Calculated properties

PBE+D3(BJ) predicts that ordered PtS$_{0.5}$Se$_{1.5}$ (P2/m, monoclinic) has a formation energy of -0.39 eV/atom.

LAK predicts that Sn$_2$Ge$_3$C$_3$ (P3m1, trigonal) has a formation energy of 0.72 eV/atom.

DFT-PBEsol gives orthorhombic SrBiCuO3 (Cmcm) (remark: doubtful: it includes the strain energy of another functional's geometry) a formation energy of -1.44 eV/atom.

DFT (LDA) predicts that TaNiSi (F-43m) has a formation energy of -0.40 eV/atom.

DFT-r2SCAN gives MoSi$_2$C$_3$ (P3m1, trigonal) (remark: doubtful: it includes the strain energy of another functional's geometry) a formation energy of -0.05 eV/atom.

rSCAN gives Pd3Bi2AlI2 (I-4m2) (remark: doubtful: it includes the strain energy of another functional's geometry) a formation energy of -0.34 eV/atom.

MACE-MPA-0 (machine-learned potential) predicts that Ta$_5$TiC$_6$ (Cmmm, orthorhombic) has a formation energy of -0.72 eV/atom.

DFT-PBEsol predicts that ZrMoPd$_6$ (Pmm2, orthorhombic) (remark: doubtful: it includes the strain energy of another functional's geometry) has a formation energy of -0.43 eV/atom.